Task: estimate the r²SCAN+rVV10 result for polar orthorhombic (Pca21) HfO2 with Sr on 3.12% of the cation sites and compensating vacancies on 1.56% of the O sites ((001) film at 0% biaxial strain, one quasi-random Hf31SrO63 cell, single domain, axis 1 the long one and 3 along the polarization as counted from fluorite) (remark: not checked against measurements).
Answer: d33,f along the film normal -3.59 pm/V

Task: estimate the r²SCAN+rVV10 result for AlN(10-10), with one NH2 on each top Al and one H on each top N, after adsorbing 2.2 HF per nm² (0.93 nm² cell).
Answer: mean atoms-in-molecules (AIM) charge by Bader partitioning for added F with Al coordination number 1 -0.90 e and mean bonded F-Al interatomic distance, added F attached to 1 Al 1.690 Å